| Compound | Symmetry | Case | Functional | Remark | Result |
|---|---|---|---|---|---|
| Pt₂Ni₄AlGe₅ | I4/mmm | - | optB88-vdW | doubtful: it includes the strain energy of another functional's geometry | energy of formation -0.11 eV per atom |
| HfRuI₂Br₄ | C2/m | - | PET-MAD-S 1.6+D3(BJ) (machine-learned potential) | - | bulk modulus 15 GPa |
| Ba₃Ca₃Se₅S | Cm | - | HSE06 | - | energy of formation -2.22 eV per atom |
| Ti₆InGe | P6̄m2 | - | LDA | - | density of states within about 0.2 eV of the Fermi level 0.825 states/eV per atom |
| ZrTi₂Ru | P4mm | - | PBEsol | - | calculated band gap 0.00 eV |
| LuTaS₄ | P2/c | - | PBEsol | - | volume 20.4 Å³ per atom |
| La3AlO | Pm-3m | - | PBEsol | - | volume 24.5 Å³ per atom |
| Li₃LaSb₂ | P3̄m1 | - | HSE06 | - | volume 22.9 Å³ per atom |
| SO₂ (sulfur dioxide) | Pmc2₁ | - | HSE06+D3 | - | lowest optical phonon at the zone centre (negative if imaginary) -35.01 cm⁻¹ |
| ordered Cs₀.₂₅Rb₀.₅K₀.₂₅H | P4/mmm | under biaxial strain of -4.5% in the (001) plane | r2SCAN | - | volume 25.6 Å³ per atom |
| Y₃ScO₆ | R3̄ | -2% axial strain in the [112̄0] direction | OFR2 | - | calculated smallest direct gap 4.597 eV |
| ordered Ba₂PCl₀.₅Br₀.₅ | P2/m | - | PET-OMat-S (machine-learned potential) | - | energy of formation -1.69 eV per atom |
| CrRh₄CuGa₂ | P4/mmm | at 10 GPa | r2SCAN | - | net moment 0.00 μB per atom |
| MgSb₂F₁₂ (magnesium hexafluoroantimonate) | P1̄ | - | vdW-DF2 | - | mean electron mass 0.84 electron masses |
| Pb3CdTe4 | Pmmm | +1% biaxial strain in the (001) plane | PET-OMAD-S (machine-learned potential) | - | lowest optical phonon at the zone centre (negative if imaginary) -37.05 cm⁻¹ |
| MgHgZn2Te4 | I-4 | - | PBEsol | - | volume 30.7 Å³ per atom |
| Zn₂SnO₄ (zinc orthostannate) | I4̄2d | - | PBEsol | - | volume 12.5 Å³ per atom |
| Rb₂YBiTe₄ | P2/m | - | PET-OMat-S (machine-learned potential) | without LO-TO splitting | top optical phonon 154 cm⁻¹ |
| RbLi₂PBr₆ | R3̄ | - | optB88-vdW | doubtful | mean electron mass 1.79 electron masses |
| Ti3FeAl4 | P4/mmm | - | PBEsol | without LO-TO splitting | top optical phonon 357 cm⁻¹ |
| InAl₃N₃Sb | P3m1 | - | HSE06 | - | density of states within about 0.2 eV of the Fermi level 0.136 states/eV per atom |
| 3R-LaCuO₂ | - | ε = +3% along [112̄0], all other strain components zero | HSE06 | - | calculated band gap 3.79 eV |
| Ag₂CuAsTe₄ | I4̄ | under biaxial strain of +1% in the (110) plane | LDA | - | density of states within about 0.2 eV of the Fermi level 0.380 states/eV per atom; energy relative to the unstrained cell 1.452 meV/atom; mean in-plane stress, positive in tension 0.709 GPa |
| Y₂CrN | R3̄m | +3% (0001) biaxial strain, out-of-plane dimension fixed | PBEsol | - | net moment 0.83 μB per atom |
| BaNbNO₂ | P4mm | - | HSE06 | - | volume 14.7 Å³ per atom |
| Y₂B₃C | Imm2 | - | r2SCAN+SOC | - | density of states within about 0.4 eV of the Fermi level 0.217 states/eV per atom |
| Ru₃Ni₃Ge₂Si | P6̄2m | - | r2SCAN | doubtful | resistivity at 300 K 87.2 μΩ cm |
| SrPtZn₂Si | I4mm | - | rMS-RPBEl | doubtful: it includes the strain energy of another functional's geometry | energy of formation -0.49 eV per atom |
| ZrWV₄ | F4̄3m | - | r2SCAN | - | density of states within about 0.2 eV of the Fermi level 1.477 states/eV per atom |
| Nb₂WMo₂ | I4/mmm | - | r2SCAN | - | lattice constant a 3.203 Å; lattice constant c 16.12 Å; density 11.28 g/cm³; mean distance to the nearest neighbour 2.758 Å |
| ordered LiGaSe₁.₅Te₀.₅ | C2 | - | HSE06 | - | mean distance from the Li site to its 4 nearest neighbours 2.606 Å |
| Ru₆AlSi | P4/mmm | - | optB88-vdW | - | calculated band gap 0.00 eV |